Calculated properties

DFT (r2SCAN) gives the (100) surface of CaMgSi in Pnma (ending in Ca over Mg) a surface energy per unit area of 0.91 J/m2.